DFT results

formula	symmetry	method	result	experiment
InKRb₂H₆	Fm3̄m, no. 225	r²SCAN shifted to the HSE06 gap	n∞ 1.76; high-frequency dielectric constant ε∞ 3.11; RI at 589 nm 1.81; Vd 21; photon energy at which the direct absorption coefficient reaches 1 μm⁻¹ 4.03 eV; calculated absorption onset energy minus bandgap 1.10 eV	-
TcRb₂I₄Br₂	C2/m, no. 12	r²SCAN+rVV10 shifted to the HSE06 gap	n∞ 2.24; high-frequency dielectric constant ε∞ 5.01; RI at 589 nm 2.64; optical anisotropy Δn in the long-wavelength limit 0.153; refractive-index anisotropy at 589 nm 0.369; photon energy at which the direct absorption coefficient reaches 1 μm⁻¹ 2.29 eV	-
C₂₆H₂₄N₆O₈	P1̄, no. 2	r²SCAN+rVV10 shifted to the HSE06 gap	n∞ 1.83; high-frequency dielectric constant ε∞ 3.34; RI at 589 nm 1.89; optical anisotropy Δn in the long-wavelength limit 0.251; refractive-index anisotropy at 589 nm 0.281; Vd 18	-
Al₂Fr₃H₉	P6₃/mmc, no. 194	r²SCAN shifted to the HSE06 gap	n∞ 1.76; high-frequency dielectric constant ε∞ 3.09; RI at 589 nm 1.80; optical anisotropy Δn in the long-wavelength limit 0.027; refractive-index anisotropy at 589 nm 0.030; Vd 29	-
CsCoC4O4	I-4	r²SCAN shifted to the HSE06 gap	n∞ 1.79; high-frequency dielectric constant ε∞ 3.21; RI at 589 nm 1.85; optical anisotropy Δn in the long-wavelength limit 0.029; refractive-index anisotropy at 589 nm 0.032; Vd 20	-
TaRb₂CsPo₄	I4̄2m, no. 121	r²SCAN shifted to the HSE06 gap + SOC	n∞ 2.48; high-frequency dielectric constant ε∞ 6.15; RI at 589 nm 2.88; optical anisotropy Δn in the long-wavelength limit 0.026; refractive-index anisotropy at 589 nm 0.042; photon energy at which the direct absorption coefficient reaches 1 μm⁻¹ 1.32 eV	-
Na₂SbBr₅	C2, no. 5	r²SCAN+rVV10 shifted to the HSE06 gap	n∞ 2.13; high-frequency dielectric constant ε∞ 4.53; RI at 589 nm 3.00; optical anisotropy Δn in the long-wavelength limit 0.172; refractive-index anisotropy at 589 nm 2.116; photon energy at which the direct absorption coefficient reaches 1 μm⁻¹ 2.03 eV	-
C₁₉H₃₀I₂N₅Rh	P1, no. 1	r²SCAN+rVV10 shifted to the HSE06 gap	n∞ 1.79; high-frequency dielectric constant ε∞ 3.19; RI at 589 nm 1.83; optical anisotropy Δn in the long-wavelength limit 0.066; refractive-index anisotropy at 589 nm 0.066; Vd 27	-
wurtzite MgO	P63mc	r²SCAN shifted to the HSE06 gap	n∞ 1.63; high-frequency dielectric constant ε∞ 2.67; RI at 589 nm 1.65; optical anisotropy Δn in the long-wavelength limit 0.014; refractive-index anisotropy at 589 nm 0.016; Vd 45	MgO (Fm-3m): electronic permittivity 3 (square of refractive index); MgO (periclase, Fm-3m): refractive index 1.74 (visible light)
fluorite-type radium fluoride	-	r²SCAN shifted to the HSE06 gap	n∞ 1.52; high-frequency dielectric constant ε∞ 2.32; RI at 589 nm 1.53; Vd 91; photon energy at which the direct absorption coefficient reaches 1 μm⁻¹ 8.09 eV; calculated absorption onset energy minus bandgap 0.19 eV	-
AgBaF₆	P1̄, no. 2	r²SCAN shifted to the HSE06 gap	n∞ 1.92; high-frequency dielectric constant ε∞ 3.70; RI at 589 nm 2.12; optical anisotropy Δn in the long-wavelength limit 0.168; refractive-index anisotropy at 589 nm 0.340; photon energy at which the direct absorption coefficient reaches 1 μm⁻¹ 2.26 eV	-
Al₂AgLiSe₄	I4̄, no. 82	r²SCAN shifted to the HSE06 gap	n∞ 2.29; high-frequency dielectric constant ε∞ 5.26; RI at 589 nm 2.41; optical anisotropy Δn in the long-wavelength limit 0.024; refractive-index anisotropy at 589 nm 0.025; Vd 15	-
cesium hexafluoroscandate	P2₁/c, no. 14	r²SCAN shifted to the HSE06 gap	n∞ 1.50; high-frequency dielectric constant ε∞ 2.24; RI at 589 nm 1.51; optical anisotropy Δn in the long-wavelength limit 0.001; refractive-index anisotropy at 589 nm 0.001; Vd 79	-
yttrium sesquibromide	C2/m, no. 12	r²SCAN+rVV10 shifted to the HSE06 gap	n∞ 2.73; high-frequency dielectric constant ε∞ 7.48; RI at 589 nm 3.09; optical anisotropy Δn in the long-wavelength limit 0.243; refractive-index anisotropy at 589 nm 2.264; photon energy at which the direct absorption coefficient reaches 1 μm⁻¹ 1.29 eV	-
VTiAc₂O₆	P2₁/c, no. 14	r²SCAN+U shifted to the HSE06 gap	n∞ 2.56; high-frequency dielectric constant ε∞ 6.54; RI at 589 nm 3.94; optical anisotropy Δn in the long-wavelength limit 0.048; refractive-index anisotropy at 589 nm 1.699; photon energy at which the direct absorption coefficient reaches 1 μm⁻¹ 1.88 eV	-
GdKSe₂	R3̄m, no. 166	r²SCAN+rVV10 shifted to the HSE06 gap	n∞ 2.30; high-frequency dielectric constant ε∞ 5.29; RI at 589 nm 2.46; optical anisotropy Δn in the long-wavelength limit 0.134; refractive-index anisotropy at 589 nm 0.189; Vd 10	-